formula; space group; system; method; remark; result
SrCaAg₂O₄; C2/m, No. 12; -; SevenNet-0+D3(BJ) (machine-learned potential); -; average volume per atom 14.4 Å^3/atom
CsCl-type caesium bromide; Pm3̄m, No. 221; -; PBEsol; doubtful; hole effective mass mh* harmonically averaged over directions 1.020 m_0
Ti₂Fe₂Rh₂SiAl; P4̄m2, No. 115; -; PBEsol; -; bulk modulus B0 224 GPa
ScHSSe; Cmc2₁, No. 36; (010) plane strained biaxially by +3%; rev-vdW-DF2; -; "photon energy at which the absorption coefficient reaches 10 μm⁻¹ 2.100 eV; reflectance at 589 nm 28.60 %; real part of the complex refractive index at 589 nm 3.223; k (589 nm) 0.472; real part of the complex refractive index at 193 nm 1.843; k (193 nm) 1.369"
MnCo₂Pt₉; P4/mmm, No. 123; -; optB88-vdW; -; "density of electronic states g(E) within roughly 0.4 eV on either side of the Fermi level 1.187 states/eV per atom; spin polarization ratio near the Fermi energy -31.23 %; maximum site-projected spin moment 3.790 Bohr magnetons"
Li₇Cu; Fmmm, No. 69; -; r2SCAN; -; bulk modulus B0 19 GPa
CsCrSb₂S₇; C2, No. 5; spin-parallel state; r2SCAN; doubtful: the cell isn't fully relaxed; maximum site-projected spin moment 2.763 Bohr magnetons
BaVMnP₂; I4̄m2, No. 119; -; rVV10; doubtful; lowest zone-centre optic mode frequency (negative when imaginary) 93.07 cm⁻¹